Computed values

Within r2SCAN meta-GGA, a neutral Te vacancy in BiBa3KTe2 (Cc) is found to have a total magnetic moment change ΔM upon vacancy formation of 0.00 Bohr magnetons. Within r2SCAN meta-GGA, a neutral Al vacancy in Sc2AlN (P63/mmc) is found to have a total magnetic moment change ΔM upon vacancy formation of 1.31 Bohr magnetons. Within r2SCAN meta-GGA, a neutral Fe vacancy in Al3NiFe3Mn (R-3m) is found to have a total magnetic moment change ΔM upon vacancy formation of 1.43 Bohr magnetons. A neutral Ba vacancy in Pt3Ba4Si20 (Pm-3n) was studied in r2SCAN meta-GGA, where its total magnetic moment change ΔM upon vacancy formation equals 0.00 Bohr magnetons. A neutral As vacancy in RhAsSe (Pna2_1) was studied in r2SCAN+rVV10, where its total magnetic moment change ΔM upon vacancy formation equals 1 Bohr magnetons. A neutral O vacancy in Zn2SiO4 (R-3) was studied in HSE06 hybrid DFT, where its total magnetic moment change ΔM upon vacancy formation equals 0.00 Bohr magnetons. A neutral O vacancy in Ag2Pd2O7 (Fd-3m) was studied in DFT (PBEsol), where its total magnetic moment change ΔM upon vacancy formation equals 0.00 Bohr magnetons. Within r2SCAN meta-GGA, a neutral O vacancy in thortveitite-type Sc2Ge2O7 (C2/m) is found to have a total magnetic moment change ΔM upon vacancy formation of 0.00 Bohr magnetons.